Compound, Symmetry, Case, Method, Remark, Result
C6H16Ag2Cl4N2(001) slab, P21/c, "terminated by Cl over H, from the bulk band edges", HSE06 hybrid DFT, -, ionization potential 7.24 eV
Ag2SiS3, P21/c, "Ag migration by the vacancy mechanism, charge: 1, path: the easiest that leads in all three directions", r2SCAN on a learned potential's paths, -, migration barrier in all three directions 0.16 eV
BaTi4O9, Pmmn, "N replacing O, at (0.25, 0.6, 0.94) on a 4e lattice site", r2SCAN with HSE06 band edges, -, emission width at 300 K (electron capture at charge 0) 0.72 eV
MgGeP2, I-42d, "Ge on P's site, in the growth that favours it most", r2SCAN with HSE06 band edges, -, formation energy with Fermi level in mid gap 1.53 eV
half-Heusler ThNiSn(111) slab, -, "terminated by Th over Ni, from the bulk band edges", HSE06 hybrid DFT, -, ionization potential 2.82 eV
Lu2BiO2(103) slab, I4/mmm, terminated by O over Lu2Bi, r2SCAN meta-GGA, -, surface energy 0.89 J/m2
HfSiO4, I41/amd, B on Si's site next to B on Si's site, HSE06 hybrid DFT, the host may rearrange around B_Si–B_Si(+1); a lower state of B_Si–B_Si(+1) may be missing; shallow levels aren't counted, highest stable charge 1 e
cinnabar (HgS), P3221, O replacing S, r2SCAN+rVV10 with HSE06 band edges, -, zero phonon line (hole capture at charge -2) 1.96 eV; relaxation energy (hole capture at charge -2) 0.69 eV; mean phonon energy (hole capture at charge -2) 18 meV; lower bound on the Huang Rhys factor (hole capture at charge -2) 37.6; classical barrier to nonradiative capture (hole capture at charge -2) 0.59 eV; emission peak if radiative (hole capture at charge -2) 1.28 eV
CaSbS2F, P4/nmm, -, HSE06 hybrid DFT, -, theoretical layer band gap 0.41 eV
tetragonal TbPO4, -, "Hf replacing Tb, optimal growth conditions for forming the defect", r2SCAN with HSE06 band edges, -, formation energy with Fermi level at valence band top (charge +1) -3.53 eV; formation energy with Fermi level at valence band top (charge 0) 2.38 eV; formation energy with Fermi level at valence band top (charge -1) 9.78 eV
NiPt3, P4/mmm, "Pt vacancy (V_Pt) diffusion, path: the easiest", r2SCAN on a learned potential's paths, -, migration barrier 1.08 eV
NaPbB5O9, P21/c, -, r2SCAN with HSE06 band edges, -, p type limit above valence band 1.61 eV; n type limit below conduction band 1.80 eV
SrGe2P2, R-3m, -, r2SCAN+rVV10, -, nearest neighbours (Ge–P) 2.52 Å; nearest neighbours (Sr–P) 3.03 Å
Ir3Si4(001) slab, Pnma, terminated by Ir over Si and IrSi, r2SCAN meta-GGA, -, surface energy 2.03 J/m2
zinc-blende GaP, -, O–Si complex (O_P–Si_Ga), HSE06 hybrid DFT, shallow levels aren't counted, highest stable charge 2 e
BaSrZnAl, R3m, -, r2SCAN+rVV10, -, layer thickness between outermost nuclei 4.25 Å; layer strain when freed 1.3 %; layer spacing in the crystal 8.43 Å; shortest contact between layers 4.75 Å